[DFT-r2SCAN] Sr2MgIn3 (Cm): formation energy = -0.5 eV/atom
[DFT-PBEsol] Pb₂ZnSnTe₄ (No. 160): formation energy = -0.3 eV/atom
[SevenNet-0 (machine-learned potential)] Zr2N2Te (P63/mmc): formation energy = -1.4 eV/atom
[DFT-r2SCAN] In₂Au₂Pd (No. 164): formation energy = -0.3 eV/atom
[DFT-r2SCAN] BaSr2Ga (P4/mmm): formation energy = -0.2 eV/atom
[r2SCAN+D3(BJ)-ATM] Li₃Zn (No. 225): formation energy = -0.1 eV/atom
[RPA@r2SCAN] Na₂ScBO₄ (No. 82): formation energy = -2.6 eV/atom
[DFT-HSE06] Sc₃HfZr₂P₆ (No. 12): formation energy = -1.6 eV/atom
[DFT-r2SCAN] Ag₃Al₅ (No. 35): formation energy = 0.0 eV/atom
[DFT-HSE06] Pd₃AuSn₂ (No. 164): formation energy = -0.6 eV/atom
[DFT-PBEsol] Nb2WTiC4 (P3m1): formation energy = -0.2 eV/atom
[MACE-MPA-0 (machine-learned potential)] hexagonal FeGe (No. 191): formation energy = -0.1 eV/atom
[DFT-HSE06] Mn₂FePb (No. 216) (remark: not the ground state): formation energy = 0.3 eV/atom
[DFT-HSE06] K₂ZrClI₃Br₂ (No. 8): formation energy = -1.7 eV/atom
[DFT-HSE06] YRhGe₃ (No. 107): formation energy = -0.8 eV/atom
[PET-MAD-S 1.6 (machine-learned potential)] GaAl3P2Sb2 (P-4m2): formation energy = -0.4 eV/atom
[BEEF-vdW] Li2MgIn (Fm-3m): formation energy = -0.2 eV/atom
[DFT-r2SCAN] Li₃SbO₄ (No. 218): formation energy = -1.8 eV/atom
[optB88-vdW] GaPbS (No. 166) (remark: doubtful: it includes the strain energy of another functional's geometry): formation energy = -0.4 eV/atom
[DFT-HSE06] Sn2Si5Ge (Pm): formation energy = 0.1 eV/atom
[r2SCAN+rVV10+SOC] Pt₃NbSe₂Te₆ (No. 156): formation energy = -0.2 eV/atom
[DFT-HSE06] KInCl4 (I-4) (remark: doubtful: it relaxed to a cell whose proportions differ from the given one's by over 8%): formation energy = -1.5 eV/atom
[DFT (LDA)] SrAg₅ (No. 191): formation energy = -0.2 eV/atom
[DFT-r2SCAN] Li₂Mg₂AsP (No. 115), 2/2 SL: formation energy = -0.9 eV/atom
[r2SCAN+rVV10] Zr₂TiNi (No. 123) (remark: doubtful: it includes the strain energy of another functional's geometry): formation energy = -0.2 eV/atom
[DFT-r2SCAN] GaAlO₃ (No. 11): formation energy = -2.6 eV/atom
[DFT-HSE06] RhPtAl₂ (No. 123): formation energy = -1.2 eV/atom
[r2SCAN+SOC] Ag₂HgSiSe₃Te (No. 8) (remark: doubtful: it includes the strain energy of another functional's geometry): formation energy = -0.3 eV/atom
[optB88-vdW] Hf4PtPd (P4/mmm) (remark: doubtful: it includes the strain energy of another functional's geometry): formation energy = -0.7 eV/atom
[TPSS] Ba2TaS2Se2 (I4/mmm): formation energy = -1.7 eV/atom
[RPA@r2SCAN] MgAl₂B₆ (No. 191): formation energy = -0.1 eV/atom
[DFT (LDA)] PbGeSn₂S₃Se (No. 6): formation energy = -0.4 eV/atom